Calculations on RbK₂LaBr₆ (R3) with WC yield an atomic volume of 40.1 Å3/atom.
Calculations on AtCl₃ (Cmc2₁) ([100]–[001] shear strain: +3.6%) with HSE06+D3 (remark: doubtful: it relaxed to a cell whose proportions differ from the given one's by over 8%) yield a computed energy gap of 2.49 eV.
With DFT-HSE06, we obtain for MgCd3S3Se (P3m1) (at 3 GPa) a computed energy gap of 2.10 eV.
Calculations on ZnWF6 (P312) with DFT-r2SCAN (remark: doubtful: a missing or small moment may come from starting with too little spin, or none) yield a formation energy of -2.43 eV atom⁻¹.
Calculations on SnSiO4 (P2/c) with rigid-ion Morse (force field) yield a lowest Γ-point phonon frequency excluding acoustic modes (imaginary reported as negative) of 119.8 cm^-1.
With DFT-PBEsol, we obtain for BaScF5 (P4/mmm) (on the lattice of BaYF5) (remark: doubtful: two programs disagree under PBEsol) a lowest Γ-point phonon frequency excluding acoustic modes (imaginary reported as negative) of -139.2 cm^-1.
Calculations on Na₃TeF (Pm3̄m) (at p = 2 GPa) with GW (G0W0 from LDA) yield a computed energy gap of 4.12 eV.
Calculations on NaLaIn2Cl6 (R3) with PET-MAD-S 1.6 (machine-learned potential) yield an elastic tensor component C44 of 8.06 GPa, a VRH Poisson's ratio of 0.307, a polycrystalline longitudinal sound velocity of 2.712 km s⁻¹, a vt (polycrystal) of 1.432 km s⁻¹ and an elastic Debye temperature θD of 150.2 K.
With DFT-HSE06, we obtain for CuAlS₂ (P6₃/mmc) (+1.2% uniaxial strain parallel to [112̄0]) a computed energy gap of 2.43 eV. In experiments on unstrained CuAlS2 (I-42d), the band gap is 3.45 eV.
Calculations on MnB₄ (Pnnm) with DFT-r2SCAN yield a total magnetic moment per atom of 0.13 μB/atom.
Calculations on Ni2Au (I4/mmm) with OFR2 yield a total magnetic moment per atom of 0.38 μB/atom.
With DD-r2SCANH, we obtain for ScAl₃N₄ (Amm2) (-1.6% uniaxial strain parallel to [010]) a computed energy gap of 4.71 eV.
Calculations on Fr₂KH₃ (I4/mmm) with DFT-PBEsol yield an atomic volume of 28.8 Å3/atom.
Calculations on AuAg2 (Immm) with DFT-r2SCAN yield an atomic volume of 17.4 Å3/atom.
Calculations on MgCdZnS₃ (R3m) (-2% uniaxial strain parallel to [112̄0]) with DFT-r2SCAN yield a lattice parameter c of 29.59 Å, a ρ_calc of 3.696 g cm⁻³, an average nearest-neighbor distance of 2.404 Å, a minimum first-shell distance around Cd of 2.503 Å, a d_max from Cd to its first coordination shell of 2.534 Å and an average transverse strain of 0.639 %.
Calculations on Sc₂Ga₃N₅ (Imm2) with DFT-r2SCAN (remark: without LO-TO splitting) yield a highest phonon wavenumber at q = 0 (without LO–TO splitting) of 686 cm^-1.
Calculations on HfRu₂B₂ (I4/mmm) (at p = 12 GPa) with DFT-PBEsol yield a lowest Γ-point phonon frequency excluding acoustic modes (imaginary reported as negative) of 136.3 cm^-1.
Calculations on TiTa₂Mn₃ (P4/mmm) with optB88-vdW (remark: doubtful: it includes the strain energy of another functional's geometry) yield a formation energy of -0.32 eV atom⁻¹.
With DFT-HSE06, we obtain for YScV₂O₈ (I4̄) a computed minimum vertical band gap of 4.144 eV.
Calculations on InAl₃P₂As₂ (P4̄m2) (+2% uniaxial strain parallel to [110]) with DFT (LDA) yield a total energy per atom referenced to zero strain of 2.102 meV atom⁻¹ and a uniaxial stress (+ tensile, − compressive) of 1.555 GPa.
With DFT (LDA), we obtain for ScPtGa (P6̄m2) a density of states within about 0.2 eV of the Fermi energy of 0.565 states/eV per atom and a mean Fermi velocity ⟨vF⟩ of 4.632 10⁵ m/s.
With DFT-HSE06, we obtain for K₂SrSnTe₄ (I4̄2m) (+0.75% uniaxial strain parallel to [100]) a computed minimum vertical band gap of 1.754 eV.
With DFT-r2SCAN, we obtain for RbCsPtC₂ (P3m1) (remark: doubtful) a directionally averaged hole effective mass (harmonic mean) of 0.361 m_e.
Calculations on Ta2Si3C4Ge (R3m) (at 6 GPa) with DFT-r2SCAN yield a lowest Γ-point phonon frequency excluding acoustic modes (imaginary reported as negative) of 51.79 cm^-1.
With r2SCAN+rVV10, we obtain for TiPtNiZn (I4̄m2) a computed energy gap of 0.00 eV.
Calculations on Ba4SrAu2S7O (Cm) (+3% biaxial strain in the (100) plane, other dimensions held) with DFT-PBEsol (remark: without LO-TO splitting) yield a highest phonon wavenumber at q = 0 (without LO–TO splitting) of 482 cm^-1.
With DFT-HSE06, we obtain for orthorhombic PdSi (-1% biaxial strain parallel to (001)) a lowest Γ-point phonon frequency excluding acoustic modes (imaginary reported as negative) of 95.07 cm^-1.
With DFT-r2SCAN, we obtain for BaCa5Sr2Ta4O18 (P-6) an atomic volume of 15.0 Å3/atom.
With revPBE0, we obtain for TlCaRhI₆ (P312) an elastic tensor component C33 of 10.48 GPa, an elastic tensor component C44 of 3.41 GPa, a VRH Poisson's ratio of 0.319, a polycrystalline longitudinal sound velocity of 1.859 km s⁻¹, a vt (polycrystal) of 0.959 km s⁻¹ and an elastic Debye temperature θD of 90.28 K.
With DFT (LDA), we obtain for Ni6Au3Zn2Cu (C2/m) a density of states within about 0.4 eV of the Fermi energy of 1.237 states/eV per atom and a maximum spin magnetic moment on a single atom of 0.000 μ_B.
Calculations on CsIrTe₂ (R3̄m) (+2.25% uniaxial strain parallel to [0001]) with DD-r2SCANH yield a computed minimum vertical band gap of 1.696 eV.
With DFT-PBEsol, we obtain for Zr₄Te₃Se (C2) a lowest Γ-point phonon frequency excluding acoustic modes (imaginary reported as negative) of 92.48 cm^-1.